Computed values

Heusler AlCu2Ti, Sb_Al center, on 1 of 8 sublattice sites by GGA-PBEsol → average DOS within approximately ±0.4 eV of the Fermi level 0.508 states/eV per atom